DFT results

crystal; system; method; remark; E_seg vs. substitutional solute in bulk Al₃Sc (E_seg < 0: segregation favored) [eV]
Cl in place of Al at the Σ11 (113)[11̄0] symmetric tilt boundary of an L1_2 Al₃Sc bicrystal; replacing the most tightly squeezed aluminum atom, one solute atom for every 1.11 nm²; DFT (r2SCAN); not checked against measurements; -0.42
Al substituting for Sc at the coincidence interface of Al3Sc(111) with Ti-terminated TiN(111); substituting for Sc 1.3 Å from the interface plane, one antisite atom per 0.87 nm², matched at 1:4 surface cells, rotated by 0°, TiN strained by -3.4% and -3.4%; DFT (r2SCAN); "not checked against measurements; an idealized interface, with no sites tried inside the TiN"; -1.59
Co substituting for Al at the coincidence interface of Al3Sc(111) with O-terminated α-quartz SiO2(0001); substituting on the most compressed Al site, one solute atom per 0.87 nm², matched at 3:4 surface cells, rotated by 30°, SiO2 strained by 1.7% and 1.7%; DFT (r2SCAN); "not checked against measurements; an idealized interface, with no sites tried inside the SiO2; the partner has distorted; a lower structure may exist; the solute relaxes over 1 Å off that site"; -0.47
atom of phosphorus replacing aluminum at the coincidence interface joining the (111) face of Al₃Sc to the (0001) face of titanium; replacing one Al atom 1.2 Å from the interface, one solute per 0.87 nm², 1:4 commensurate surface cells, twist angle 0°, in-plane strains of -1.6% and -1.6% in Ti; DFT (r2SCAN); "not checked against measurements; an idealized interface, with no sites tried inside the Ti; a lower structure may exist; a lower, rearranged form isn't counted"; -1.00
Si substituting for Sc at the coincidence interface of Al3Sc(111) with Ta-terminated WC-type TaN(0001); substituting for Sc 1.4 Å from the interface plane, one solute atom per 0.87 nm², matched at 1:4 surface cells, rotated by 0°, TaN strained by -1.6% and -1.6%; DFT (r2SCAN); "not checked against measurements; an idealized interface, with no sites tried inside the TaN"; -1.18